Calculated properties

compound	symmetry	method	formation energy per atom [eV atom⁻¹]
RhCo	Imma	GGA-PBE	0.1